According to HSE06+D3, Bi₃S₃O₂ in I4/mmm, No. 139 (under 3 GPa) has a theoretical minimum direct band gap of 0.595 eV.

At the DD-PBE0 level, Sr₃In₂O₆ in I4/mmm, No. 139 shows a theoretical minimum direct band gap of 3.588 eV.

According to HSE06+D3, SrSb₄O₆Br₂ in I4/mmm, No. 139 ((001) in-plane biaxial strain of +0.75%) has a mean atomic volume of 18.0 Å³/atom.

According to MACE-MPA-0 (machine-learned potential), Ti₂WCr₃ in P4/mmm, No. 123 has an isotropic shear modulus μ (Hill approximation) of 56.36 GPa, a Young's modulus (Voigt–Reuss–Hill average) of 154.1 GPa, a C11 of 345.5 GPa, a C12 of 128.9 GPa, a C13 of 117.3 GPa and a C33 of 318.7 GPa.

According to HSEsol, ScNbZr₂Ti₄As₄ in Amm2, No. 38 has a theoretical bandgap energy of 0.00 eV.

According to PBEsol, SrPb₄Te₂Se₃ in Cm, No. 8 (remark: doubtful) has a me* of 0.22 m0.

At the HSE06 level, BaZnGe₂O₆ in R3̄, No. 148 (with the lattice vectors of SrZnGe₂O₆) shows a theoretical bandgap energy of 4.94 eV.

At the HSE06 level, Ti₃MoCo₂Si₃ in Amm2, No. 38 (+2% biaxial strain parallel to (001), zero out-of-plane strain) shows an electronic DOS in a window of about ±0.2 eV centered on the Fermi energy of 0.380 states/eV per atom, a strain energy of 14.70 meV per atom and a mean in-plane stress (negative in compression) of 8.416 GPa.

According to HSE06, Na₂SeS in P6₃mc, No. 186 has a theoretical minimum direct band gap of 1.881 eV and a mh* (harmonic average over directions) of 0.888 m0.

At the HISS level, Zr₃Ni₄Ge₂Si₂ in Immm, No. 71 ((010) in-plane biaxial strain of +2%) shows a theoretical bandgap energy of 0.00 eV.

According to PBEsol, ScLuAl₂O₆ in P3̄m1, No. 164 (remark: without LO-TO splitting) has a highest Γ-point phonon frequency of 804 cm-1.

According to r2SCAN, CsMg₃CdAs₃ in Pmm2, No. 25 has an enthalpy of formation of -0.72 eV per atom.